Calculated properties

r2SCAN ΔSCF run on In-Zn-O in the amorphous phase (In:Zn at. ratio 1:3), In atom (neighbours O at 2.07, 2.22, 2.27, 2.27 and 2.37 Å; H at 1.73 Å; nearest metal Zn at 2.90 Å; 1.73 Å from the defect) at an O vacancy with one H 3.4 Å away (charge -1; as H on metal; the missing O was bonded to 3 In and 1 Zn; the metals nearest to the vacant site are In at 1.7 Å, Zn at 2.0 Å, Zn at 2.2 Å, Zn at 2.7 Å and Zn at 3.0 Å) (remark: not checked against measurements; a learned potential made the glass; it may ionize in a larger cell; metals trap two of the electrons, and in HSE06 such forms are almost never as stable as charge +1; without the cell's charged background, about 0.2 eV higher per unit of positive charge) finished: indium 3d core-level binding energy minus its mean value in the film without defects = -0.19 eV
HSE06 ΔSCF on r2SCAN geometries run on amorphous oxide with a metal composition of In:Ga:Zn = 2:3:1, In atom (neighbours O at 2.01, 2.15, 2.16, 2.19, 2.35 and 2.37 Å; nearest metal In at 3.01 Å), quenched structure 6, no defects (remark: not checked against measurements; a learned potential made the glass) finished: indium 3d core-level binding energy minus its mean value in the film without defects = 0.03 eV
r2SCAN ΔSCF run on amorphous In-Ga-Zn oxide (In:Ga:Zn = 1:2:1), nearest metal to an H on metal at interstitial H (charge -1) (remark: not checked against measurements; a learned potential made the glass; without the cell's charged background, about 0.2 eV higher per unit of positive charge; some sites include a lasting rearrangement of the glass; most sites probably have a lower form) finished: In 3d core-level shift (CLS) averaged over 4 In sites and referenced to the mean In binding energy in the defect-free film = 0.04 eV, minimum In 3d core-level binding-energy shift over 4 In sites (relative to the In mean in the defect-free film) = -0.26 eV, In 3d core-level shift (CLS) from the mean In 3d BE of the defect-free film, maximum across the 4 sites that are In = 0.40 eV
LAK ΔSCF on r2SCAN geometries run on amorphous oxide with a metal composition of In:Ga:Zn = 2:1:3, In atom (with a share of the trapped electrons; neighbours O at 2.15, 2.24, 2.32 and 2.34 Å; nearest metal In at 3.35 Å; 1.91 Å from the defect) at an O vacancy (charge 0; the missing O was bonded to 3 In and 1 Zn; nearest metals In at 1.9 Å, Zn at 2.3 Å, In at 2.4 Å, In at 2.5 Å and Zn at 2.8 Å) (remark: not checked against measurements; a learned potential made the glass; it may ionize in a larger cell) finished: indium 3d core-level binding energy minus its mean value in the film without defects = -0.73 eV